GGA-PBE run on trigonal VSnSe4 in #156, (0001) in-plane biaxial strain of -3% finished: electronic density of states near the Fermi level (within about 0.2 eV) = 0.352 states/eV per atom, spin polarization near the Fermi level = 65.17 %, maximum site-projected spin moment = 1.540 μB
DFT-LDA run on orthorhombic WMoNi5Ir in #38 finished: electronic density of states near the Fermi level (within about 0.2 eV) = 0.787 states/eV per atom